{"formula": "W (wolfram)", "sg": "Im3̄m, #229", "case": "1/2⟨111⟩ edge dislocation with an O interstitial, b = 1/2⟨111⟩, ξ ∥ ⟨112⟩, (110) glide plane, defect repeated periodically every 7.7 Å along the line", "xc": "r2SCAN on PBEsol geometries", "remark": "this method missed its lab check", "dislocation binding energy Eb (Eb > 0 means attraction) [eV]": 2.96}
{"formula": "a-InGaZnO (In:Ga:Zn = 3:1:1)", "case": "O atom (bonded to 1 In, 2 Ga and 1 Zn; 3.69 Å from the defect) at interstitial H (charge +1; as a hydroxyl; nearest metals Ga at 2.6 Å, In at 2.6 Å, In at 2.6 Å, In at 3.0 Å and Zn at 3.2 Å)", "xc": "r²SCAN", "remark": "not checked against measurements; a learned potential made the glass; without the cell's charged background, about 0.2 eV higher per unit of positive charge; with the core hole its sign may differ", "initial-state oxygen 1s core-electron binding energy minus its mean value in the film without defects [eV]": 0.53, "initial-state ΔBE(O 1s) vs. the same atom without the defect [eV]": 0.25}
{"formula": "Al2 Sc1", "sg": "Fd3̄m, #227", "case": "Al_Sc-V_Sc pair", "xc": "GGA-PBEsol", "remark": "the same calculation in r2SCAN missed its lab check on diffusion in compounds", "effective defect formation energy in the stoichiometric compound at 300 °C [eV]": 3.61}
{"formula": "H₂O* dissociation into OH* + H* on the Ru(101̄5) surface at an acac coverage of 1.8 nm⁻²", "case": "1.69 nm² cell, acac: acetylacetonate", "xc": "harmonic transition-state theory on optB88-vdW//rev-vdW-DF2", "remark": "the same calculation in rev-vdW-DF2 missed its lab check on clean surfaces' barriers; the barrier may be far too high, as the path may not begin at the reactant's lowest pose; any barrier to entering the layer is left out", "log10 γ (reaction probability per gas-phase collision with the surface, no blocking by the layer, 300 °C)": -1.0}
{"formula": "uncovered (111) face of copper", "case": "band of the skeletal bend at CH bonded to two C (mixed with the bend of CH bonded to two C and Cu; C-C stretch of CH bonded to two C; the 2nd highest in wavenumber of 5 such; one mode per cell) at the reacting site after the step aniline → NHPh* + H* (aniline dissociates at a bond to H), cell covering 0.9 square nanometres", "xc": "r2SCAN+rVV10", "remark": "not checked against measurements; the product may have lower forms", "IR intensity per cell with the field normal to the surface [km/mol]": 1.2}
{"formula": "Ga₂O₃ (amorphous)", "case": "Ga atom (neighbours O at 1.86, 1.88, 1.91, 1.99 and 2.06 Å; nearest metal Ga at 2.95 Å; 4.65 Å from the defect) at an O vacancy (charge +1; the missing O was bonded to 3 Ga; nearest metals Ga at 1.7 Å, Ga at 2.0 Å, Ga at 2.3 Å, Ga at 3.3 Å and Ga at 3.3 Å)", "xc": "r²SCAN", "remark": "not checked against measurements; a learned potential made the glass; this method's Ga and In couplings were 30 to 70% too small in two measured radicals; the isotropic part lacks core polarization; this form is never the stable one in HSE06", "isotropic average Tr(A)/3 of the ⁶⁹Ga hyperfine tensor [MHz]": 67.1, "smallest-magnitude principal component of the ⁶⁹Ga HFC tensor [MHz]": 64.7, "⁶⁹Ga hyperfine coupling Ayy (intermediate-magnitude principal value) [MHz]": 65.0, "⁶⁹Ga HFC tensor principal value of greatest magnitude [MHz]": 71.7}
{"formula": "S7 Y5", "sg": "C2/m, #12", "case": "relaxed using the r2SCAN functional, b the shortest axis and a the longest", "xc": "HSE", "average carrier speed at the Fermi level [×10⁵ m/s]": 6.82}
{"formula": "the gas-phase protolysis WCl5 + HCOOH → W(HCOO)Cl4 + HCl", "xc": "PBE0-D3(BJ)//ωB97X-D3(BJ)", "remark": "the same calculation in ωB97M-V missed its lab check on activation energies; strong spin-orbit coupling is left out", "Δ‡H at 298 K (doublet PES, referenced to separated reactants) [kJ/mol]": 9.7}